Calculated properties

r2SCAN+rVV10 run on SiMe3(NHSiMe3) adsorbed on W(110), with half a layer of O in threefold hollows (2×1), molecular adsorption, coverage 0.88 nm⁻² finished: shortest bond from adsorbate H to surface W = 2.59 Å, largest change in Si-C bond length on adsorption = 0.012 Å